First-principles data

formula & symmetry & system & theory & remark & result \\
\hline
BiBO3 & P21/c & - & DFT (PBEsol) & - & formation energy from the elements -1.90 eV atom⁻¹ \\
FePd2Pt2 & Cm & - & HSE12 & - & computed E_gap 0.00 eV \\
YMn4Si2 & Cmmm & (100) face, 9.6 Å thick & DFT (PBEsol) & - & work function Φ 4.52 eV \\
NbS & P3m1 & point defect Ga_Nb, on 1 of 18 sublattice sites & r2SCAN meta-GGA & - & near-Fermi-level density of states (DOS, window half-width ≈ 0.4 eV) 0.589 states/eV per atom \\
Y6ZnTe3S2 & C2/m & point defect P_Te (site 1 of 2), on 1 of 9 sublattice sites & r²SCAN+SOC & - & near-Fermi-level density of states (DOS, window half-width ≈ 0.4 eV) 0.381 states/eV per atom \\
AlPSiS & - & neutral Si vacancy in a sheet, 48-atom cell & DFT (PBEsol) & doubtful & ionisation energy 5.65 eV \\
Ba2Ga3Al4Si & P-4m2 & - & DFT (PBEsol) & - & average volume per atom 21.8 Å³ per atom \\
double perovskite K2LiAlH6 & - & point defect Co_Li, on 1 of 4 sublattice sites & optB88-vdW & - & net magnetic moment of the simulation cell (spin only) 2 μB; largest single-site spin moment (m_max) 1.685 μB \\
TiRu6Al5 & Cmmm & (010) face, 19.0 Å thick & optPBE-vdW & - & work function Φ 4.86 eV \\
Ta2W & Cmcm & (110) surface, 9.4 Å film & r2SCAN meta-GGA & - & surface formation energy 3.33 J m⁻² \\
H2HgNCl & Pmma & neutral N interstitial, 40-atom cell, from the pure elements & PET-OMat-S+D3(BJ) (machine-learned potential) & - & energy of formation 2.24 eV \\
Ta9As2Te16 & P1 & two solute atoms near each other & rVV10 & doubtful: the cells may differ in a second way, such as a distortion that only some of them made, so their differences needn't come from the stated change & pair interaction energy E_int (negative values indicate attraction) 0.144 eV \\
PbGe4O9 & C2 & point defect In_Ge (site 3 of 3), on 1 of 8 sublattice sites & TASK & - & net magnetic moment of the simulation cell (spin only) 1 μB; largest single-site spin moment (m_max) 0.227 μB \\
SnGePbSi5 & Cm & neutral point defect V_Sn, 32 atoms/cell & DFT-LDA & - & near-Fermi-level density of states (DOS, window half-width ≈ 0.4 eV) 0.262 states/eV per atom \\
ScGe2 & P21/m & - & PET-MAD-S 1.6 (machine-learned potential) & - & bulk modulus 81 GPa \\
Sc3Au2Ga4 & C2/m & - & DFT (PBEsol) & without LO-TO splitting & highest phonon wavenumber at q = 0 (without LO–TO splitting) 248 1/cm \\